Computed values

[r²SCAN+rVV10] MFM capacitor at 0 V (ferroelectric: Pca21 HfO₂ (001), both electrodes: Si-terminated WSi₂ (001)), 8 cation planes thick, tetragonal WSi2 strained to fit the film, abrupt single-domain model, polarization counted from cubic fluorite, polarized from bottom to top, with one O moved from the film's outermost layer into the electrode at the bottom interface, one per 52 Å², neutral cell (remark: not checked against measurements): nearest W-to-vacancy distance (relaxed) = 2.38 Å, nearest Si-to-vacancy distance (relaxed) = 2.21 Å, nearest O-to-vacancy distance (relaxed) = 2.53 Å, nearest Hf-to-vacancy distance (relaxed) = 2.34 Å, relaxed O–W nearest-neighbor distance of the moved O = 2.11 Å, relaxed O–Si nearest-neighbor distance of the moved O = 1.81 Å